Simulation summary

According to PBE0-D3(BJ) on r2SCAN+rVV10 geometries, the reaction Si-N + CH3OH → Si-OCH3 + H-N of one molecule with one Si-N bond in a-SiBCN containing 8 at.% H (Si28B24N54C8H10 cell) (a single typical 1.75 Å bond between the attacked Si (bound to 4 N) and the leaving N (bound to 3 Si, angles to the bond 99° and 125°)) (remark: the same calculation in r2SCAN+rVV10 missed its lab check on reaction energies; the glass is a bond-switching model; other bonds change too; this glass's gap and easiest reactions may be those of defects; the attacked bond doesn't fully break) has a product-state energy with the free molecule plus empty glass as the zero of energy (negative = more stable) of 2.61 eV. According to transition-state theory on RPBE-D3(0) on r2SCAN+rVV10 geometries, one molecule of H2 on a freestanding graphene monolayer missing two fused six-membered rings (10 atoms), with one hydrogen atom on each of the 8 pore-edge atoms (remark: not checked against measurements; rough, by a factor of ten or more; no tunnelling) has a log10(rate/s⁻¹) for single-pore barrier crossing from the gas (p = 1 bar, T = 25 °C) of 8.5 and a log10(rate/s⁻¹) for single-pore barrier crossing from the gas (p = 1 bar, T = 400 °C) of 8.2. According to r2SCAN+rVV10, W(110), with half a layer of O in threefold hollows (2×1), after adsorbing 21.2 F per nm² (1.13 nm² cell) (remark: a rebuilt layer, which a real surface needn't reach) has a mean net Bader charge before modification, lifted surface W atoms bonded to 5 added F atoms of 0.51 e, a mean Bader charge after the modification, lifted surface W bonded to 5 F of the added atoms of 3.45 e, an avg. W–O backbond length, pre-modification (only bonds left intact, raised surface W with 5 added F attached) of 2.042 Å and a mean interatomic distance r(W–O) in the modified structure for intact back bonds of outward-displaced surface W coordinated by 5 added F of 1.892 Å. At the PW6B95-D3(BJ)//ωB97X-D3(BJ) level, a reaction intermediate of RuF5 + Al(CH3)2Cl → RuClF4 + Al(CH3)2F (ligand exchange, gas phase) (quartet, with both the old and the new bonds) (remark: not checked against measurements) shows a ΔH(298 K) relative to separated reactants of -241.5 kJ/mol. According to TASK, a single nitrogen vacancy near the interface of fully strained Al0.5Ga0.5N on (0001)-oriented GaN (6.0-Å depth in Al0.5Ga0.5N relative to interface 1, where Al0.5Ga0.5N meets the (0001) Ga-face of GaN, 2 bonds to Al and 2 to Ga) (remark: one site in one model; shallow levels aren't counted) has a preferred charge state in the p-type limit (Fermi level at the GaN VBM) of 3 e and a stable charge state for the Fermi level at the GaN conduction band minimum of 0.00 e. At the r2SCAN molecular dynamics level, one impact of a neutral 50 eV Ar atom on α-cristobalite SiO2(101) with 2.4 OSiMe3 and 2.4 OH per nm² (incident along the normal, on a line that passes 1.79 Å from H 0.4 Å above the top and 1.19 Å from H 0.1 Å below the top, slab at 0 K) (remark: one trajectory, not a mean) shows a shortest distance reached between the projectile and any carbon atom of 2.38 Å, a shortest distance reached between the projectile and any hydrogen atom of 1.68 Å, a shortest distance reached between the projectile and any oxygen atom of 1.58 Å, a shortest distance reached between the projectile and any silicon atom of 1.52 Å, a maximum recoil energy E_r,max of Si slab atoms of 5.40 eV and a maximum recoil energy E_r,max of O slab atoms of 14.44 eV. According to r2SCAN, the recoil ejection of Mo from the surface of initially bare Mo(100), then modified (added S: 10.1 per nm²) (kick along the outward normal to the Mo atom, which has 9 Mo-Mo and 4 Mo-S bonds to the surface and lies 1.56 Å below the highest atom, 0.79 nm² cell at 0 K) (remark: this method missed its lab check on differences between elements' cohesive energies) has an unrelaxed removal energy of neutral Mo (all atoms fixed) of 7.30 eV. At the r2SCAN level, an O atom (bonded to 3 Zn; 2.99 Å from the defect) at interstitial H (charge +1; as a hydroxyl; nearest metals Zn at 2.3 Å, Zn at 2.4 Å, Ga at 2.6 Å, Zn at 2.7 Å and Zn at 3.1 Å) in a-GaZnO (Ga:Zn = 1:2) (remark: not checked against measurements; a learned potential made the glass; includes a lasting rearrangement of the glass; without the cell's charged background, about 0.2 eV higher per unit of positive charge; with the core hole its sign may differ) shows an initial-state O 1s core-level shift (CLS) from the mean O binding energy in the defect-free film of -0.65 eV and an initial-state O 1s core-level shift (CLS) from the same atom's binding energy in the pristine structure of -0.05 eV.